formula & space group & system & functional & remark & result \\
\hline
aqueous cleavage of the Si-N bond of Si(NH2)3-NH2 (a cluster model of silicon nitride) by HO2⁻ (keeping its O-O bond) & - & 3 additional explicit water molecules, 1 M etchant, associative mechanism & DLPNO-CCSD(T)/CBS//B3LYP-D4 plus ωB97M-V/SMD solvation & this method missed its lab check & G(product complex) − G(separated reactants) at 25 °C -31.2 kJ mol⁻¹ \\
rutile-structured TiO2 with Ti-site Ge substitution (3 in 8 f.u.) & - & one quasi-random cell, stress-free, space group C2/m, the ideal rutile cell's axes a ≤ b, single domain at 0 K and fixed strain & LDA & the same calculation in r2SCAN+rVV10 missed its lab check; undoped rutile TiO2 comes out much too soft & lowest principal value of the static dielectric constant κ 42.5; second-largest principal static dielectric constant 43.5; maximum principal static relative permittivity 64.4 \\
electron-impact cracking of SbS2 gas to SbS⁺ + S + 2e⁻ & - & - & CCSD(T)//ωB97X-D3(BJ) & not checked against measurements & minimum energy thermochemically required for the reaction at 0 K 9.99 eV \\
amorphous SiO2 with 4.1 OH per nm² & - & reaction [C11H19O2]* + Hf(NMe2)4 → NMe2* + [C11H19O2]Hf(NMe2)3* (Hf(NMe2)4 = tetrakis(dimethylamido)hafnium) at a full inhibitor layer of 2,2,6,6-tetramethyl-3,5-heptanedione (enol) (bound by Hthd + OH* → C11H19O2* + H2O; 1.4 per nm²), less one molecule per cell,, 1.45 nm² cell & optB88-vdW//r²SCAN+rVV10 & not checked against measurements; from a constrained structure, not a true saddle; one patch of a glass that a learned potential made; the slab has a lower form & transition-state energy relative to the separated reactants 0.71 eV; barrier height measured from the adsorbed state 2.14 eV \\
wurtzite gallium mononitride & - & Ti substituting for Ga, charge 0, spin 1/2, about Cs symmetry, nucleus: Ga with 4 N at 1.94 to 1.96 Å, 3.16 Å from the atom with the most spin, mean of 2 alike & HSE06 & - & nuclear quadrupole coupling constant (NQCC) of gallium-69 -2.91 MHz; quadrupole asymmetry parameter 0.24; integrated spin magnetization in the atom's Voronoi volume 0.005 electrons; atomic s spin population ρs (PAW sphere) 0.003 electrons; p-projected spin magnetization within the atom's PAW sphere 0.003 electrons \\
SiMe3(NHSiMe3) adsorbed on bare TiN(100) & - & molecularly adsorbed at 0.86 per nm² & r²SCAN+rVV10 & this method missed its lab check & adsorption energy (negative if bound) -1.00 eV \\
Cu2O(100) with bridging OH at an areal density of 5.6/nm², standing in for copper's native oxide & - & reaction Mo(NtBu)2(NMe2)2 → Mo(NtBu)2(NMe2)* + NMe2* (with further changes of bonds; Mo(NtBu)2(NMe2)2 = bis(tert-butylimido)bis(dimethylamido)molybdenum), supercell area of 1.43 nm² & rev-vdW-DF2//r²SCAN+rVV10 & not checked against measurements; other bonds change too & ΔE_rxn (separated reactants → adsorbed products, surface annealed) -1.51 eV \\
dissociation step *Al(CH3)2 → *Al(CH3) + *CH3 on the (110) facet of IrAl terminated by both Al and Ir & - & - & rev-vdW-DF2 & this method puts whole depositions too far uphill & ΔE of reaction with adsorbates at infinite separation -0.39 eV \\
elementary step Mo(NH)Cl4* → MoCl4* + NH* on the Mo/N termination of β-Mo2N(001) & - & - & r²SCAN+rVV10//rev-vdW-DF2 & the same calculation in rev-vdW-DF2 missed its lab check & activation energy from the adsorbed reactant 1.09 eV \\
Pt adatom on free-standing graphene with a 21.8° tilt grain boundary of pentagon-heptagon pairs & - & relaxed adsorbed position, 96 atoms per periodic cell of the sheet & r²SCAN+rVV10 & - & work function of the atom-bearing side 4.32 eV \\
polar orthorhombic (Pca21) HfO2 with Ca on 3.12% of the cation sites and compensating vacancies on 1.56% of the O sites & - & (111) film at +1% biaxial strain, one quasi-random Hf31CaO63 cell, uniform polarization reversal with oxygen crossing the cation planes, through Pbcm & HSE06 on r²SCAN+rVV10 geometries & - & calculated band gap (at the transition state) 5.05 eV \\
interstitial F in amorphous Ga-Zn oxide (Ga:Zn = 2:1) & - & charge -1, as a fluoride ion, with F bonded to Ga at 2.05 Å, Ga at 2.05 Å & r2SCAN & a learned potential made the glass & highest harmonic vibrational frequency of the defect atoms (host fixed) 400 cm-1; Bader charge q_Bader of that F -0.81 e \\
a-Ta2O5 (4.7 OH/nm²) & - & reaction O-H* + Ru(chd)(CO)3 → O-Ru(CO)3(chd·H)* (Ru(chd)(CO)3 = tricarbonyl(1,3-cyclohexadiene)ruthenium), surface cell area 1.27 nm², p = 10 Pa & transition-state theory on rev-vdW-DF2//r²SCAN+rVV10 & this method missed its lab check on sticking probabilities; one patch of a glass that a learned potential made; other bonds change too; the slab has a lower form; with estimated vibrations & log10 of the rate constant of the reverse reaction in s⁻¹ at 250 °C 3.6 \\
cubic BAs & F-43m & Co on B's site, in its lowest form at each charge & HSE06 & it may have changed its form; not checked against measurements & change in defect formation energy at -1% strain under uniaxial stress along [110] for charge state 0, most favorable orientation 7 meV \\
otherwise H-covered Si(110) & - & band of the Si-H stretch of SiH bonded to three Si (2 modes per cell) at the reacting site before the step SiH2Cl2(g) → SiHCl2* + H* (at two bonded surface atoms (bare Si and bare Si)), 1.3 nm² cell & PBEsol & - & average bond length for the stretching mode 1.510 Å \\
lone Cu atom on a free-standing 1H-MoS2 sheet, one layer thick, with Re substituting for one Mo & - & TS for passing through the sheet & r²SCAN+rVV10 & - & absolute out-of-plane displacement from the sheet mid-plane 0.00 Å; atoms-in-molecules (AIM) charge on Cu 0.32 e; Cu magnetic moment (Hirshfeld) 0.00 μ_B; total spin moment M_tot 0 μ_B; shortest Cu-Re distance 2.23 Å; shortest Cu-Mo distance 2.25 Å \\
amorphous InGaZnO4 of low density (4.75 g/cm³) & - & mean spectrum of 8 random O atoms, defect-free, quenched sample 4, 1 eV broadening, energy scale calibrated to ZnO's measured peak & r²SCAN with a full core hole & not checked against measurements; a learned potential made the glass & absorption cross-section at the only O K-edge peak 0.96 Mb \\
R3m phase of InGaZnO4 with hydrogen impurities occupying 1.56% of the oxygen lattice sites (7.7×10²⁰ per cm³) & - & crystal with Ga and Zn in separate layers, periodic array of neutral dopants, site beside 1 Ga and 3 Zn, at the undoped r2SCAN lattice, no spin-orbit coupling & r2SCAN & the same calculation in HSE06 missed its lab check; the Fermi level is uncertain & Fermi level relative to the valence band maximum 2.779 eV; energy upshift ΔE of the fundamental absorption edge 1.038 eV \\
2H-tungsten(IV) selenide & - & complex of a W vacancy and a W vacancy, 2H stacking, cell parameters taken from experiment, defect charge 0 & r2SCAN & such values missed their lab check, which had only other elements & initial-state Se 3d BE shift vs. pristine bulk (one atom at 3.5 Å from the defect center, lower-valued of 2 distinct environments there) -0.78 eV; initial-state Se 3d core-level binding energy shift relative to the pristine crystal for an atom 3.5 Å from the defect center (higher value of 2 inequivalent site types at that distance) -0.41 eV; initial-state Se 3d BE shift vs. pristine bulk (one atom at 3.8 Å from the defect center, lower-valued of 2 distinct environments there) -0.44 eV; initial-state Se 3d core-level binding energy shift relative to the pristine crystal for an atom 3.8 Å from the defect center (higher value of 2 inequivalent site types at that distance) 0.12 eV; Se 3d binding energy shift relative to defect-free bulk in the initial-state approximation (single atom 3.9 Å from the defect centre) -0.66 eV; W 4f binding energy shift relative to defect-free bulk in the initial-state approximation (single atom 4.0 Å from the defect centre) 0.19 eV \\
gas-phase dissociative ionization e⁻ + SbH2(OMe) → SbH(OMe) + H⁺ + 2 e⁻ & - & - & B2GP-PLYP-D3(BJ)//ωB97X-D3(BJ) & not checked against measurements & minimum energy thermochemically required for the reaction at 0 K 16.23 eV \\
Si–O bond cleavage by NH3 in the low-k organosilicate cluster model Si(CH3)3-OSiH3 in aqueous solution & - & 3 additional explicit water molecules, 1 M etchant, associative mechanism & PBE0-D3(BJ)/SMD//B3LYP-D4 & this method missed its lab check & relative Gibbs energy of the pre-reactive complex (25 °C, separated reactants as zero) 31.4 kJ mol⁻¹; G(adduct intermediate) − G(separated reactants) at 25 °C 78.2 kJ mol⁻¹; ΔG_TS2 relative to the free reactants (Si-O breaking, T = 25 °C) 109.8 kJ mol⁻¹; G(product complex) − G(separated reactants) at 25 °C 72.6 kJ mol⁻¹ \\
reaction Al(CH3CH(CH2)CH3)3* → Al(CH3CH(CH2)CH3)2* + CH3CH(CH2)CH3* on Al/Ni-terminated NiAl(110) precovered with 12.2 Al per nm² & - & A = 1.64 nm² & r²SCAN+rVV10//rev-vdW-DF2 & the same calculation in rev-vdW-DF2 missed its lab check on clean surfaces' barriers & activation energy from the adsorbed reactant 0.04 eV; ETS relative to the gas-phase reactant -1.22 eV; transition-state energy relative to that on the clean surface, both referenced to the gas phase 0.11 eV \\
Co adatom overlayer on Al/Co-terminated CoAl(110) & - & A = 0.91 nm² & RPBE//rev-vdW-DF2 & not checked against measurements; lies above a mixture of thinner and denser layers in rev-vdW-DF2; may include the slab's own magnetism & average formation energy per adsorbate with respect to solid Co, 4.4 adsorbates/nm² 0.69 eV; average formation energy per adsorbate with respect to solid Co, 11.0 adsorbates/nm² 0.44 eV; average formation energy per adsorbate with respect to solid Co, 15.4 adsorbates/nm² 0.28 eV \\
clean Cu(111) surface & - & reaction [C5H4N]* + Hf(NMe2)4 → NMe2* + [C5H4N]Hf(NMe2)3* (Hf(NMe2)4 = tetrakis(dimethylamido)hafnium) at a full inhibitor layer of pyridine (bound by pyridine → C5H4N* + ½ H2; 4.7 per nm²), surface cell area 1.48 nm², p = 10 Pa & transition-state theory on optB88-vdW//r²SCAN+rVV10 & not checked against measurements; a surface atom is drawn up, over an unknown barrier; from a constrained structure, not a true saddle; with estimated vibrations & base-10 logarithm of the unimolecular rate constant from the adsorbed state in s⁻¹ at 250 °C -14.2 \\
Ti(cyclo[CCHCHCHCHCH])(C6H6) adsorbed on Si-terminated TiSi(210) (axes b < c < a) & - & - & rev-vdW-DF2 & - & q_Bader(ads) -0.71 e; work function shift on adsorption at 1 adsorbate per 1.95 nm² -0.64 eV; highest unscaled harmonic adsorbate frequency ω_max 3124 cm-1 \\
the gas-phase dissociative electron attachment e⁻ + Ru(CO)4 → Ru(CO)3⁻ + CO & - & - & CCSD(T)//ωB97X-D3(BJ) & not checked against measurements & minimum energy thermochemically required for the reaction at 0 K -0.12 eV \\
hcp Ru(0001) / 6 atomic planes of Ta-terminated anti-CdI2-type Ta2N(0001) / hcp Ru(0001) junction & - & stacking sequence from the bottom, 9:7:9 surface-cell match, coherency strain at most 0.2%, relative azimuthal rotation of close-packed rows between neighbours 19° then 19° & r2SCAN & an idealized interface & interfacial interlayer distance at the lower Ru/Ta2N interface 2.25 Å; closest Ru-N approach between the lower Ru and the Ta2N 3.57 Å; closest Ru-Ta approach between the lower Ru and the Ta2N 2.47 Å \\
isolated Li atom dissolved interstitially in a-C:H (H atomic fraction 36%) & - & charge q = +1, EF − E_VBM = Eg/2, mean of the per-cell minimum-energy sites & PBEsol on r²SCAN geometries & not checked against measurements; the glass is a bond-switching model & solution energy relative to bulk Li -0.05 eV; E_sol vs. isolated Li atom -1.73 eV \\
gas-phase reaction of TaCl5 with Al(N(CH3)2)3 giving Ta(N(CH3)2)Cl4 and Al(N(CH3)2)2Cl by ligand exchange & - & - & PBE0-D3(BJ)//ωB97X-D3(BJ) & not checked against measurements & ΔrH(298 K) -77.3 kJ mol⁻¹ \\
reaction RuCp2* → Ru(Cp)* + (Cp)* on Ru(0001) precovered with 3.8 NH per nm² & - & A = 1.59 nm² & rev-vdW-DF2 & this method missed its lab check on clean surfaces' barriers; the saddle is mainly another motion than the bond's breaking & activation energy from the adsorbed reactant 1.42 eV; ETS relative to the gas-phase reactant 0.68 eV \\
reaction Rh(acac)(cod)* → Rh(CH3C(O)CHC(CH2)O)(cod)* + H* on Rh(111) precovered with 5.1 H per nm² & - & 1.57 nm² cell, acac: acetylacetonate, cod: 1,5-cyclooctadiene & rev-vdW-DF2 & this method missed its lab check on clean surfaces' barriers & activation energy from the adsorbed reactant 0.46 eV; transition-state energy relative to that on the clean surface, both referenced to the gas phase 0.11 eV \\
product-side complex on the gas-phase ligand-exchange pathway from RhCl(CO)2 + Zn(C2H5)2 to Rh(C2H5)(CO)2 + Zn(C2H5)Cl & - & multiplicity: singlet & ωB97X-D3(BJ) & - & Rh-Cl bond length (bond that breaks during the reaction) 2.41 Å; Mayer bond order (MBO) of the Rh–Cl bond cleaved during the reaction 0.47; Zn-C bond length (bond that breaks during the reaction) 2.53 Å; Mayer bond order (MBO) of the Zn–C bond cleaved during the reaction 0.20; Rh–C distance (bond formed in the reaction) 2.12 Å; Rh–C Mayer BO (bond made in the reaction) 0.69 \\